DFT results

Formula	Symmetry	Case	Functional	Directional harmonic mean hole mass ⟨1/m<sub>h</sub>*⟩⁻¹ [m₀]
Ca<sub>2</sub>SiS<sub>4</sub>	#11	in the Sr<sub>2</sub>SiS<sub>4</sub> lattice	optB88-vdW	0.851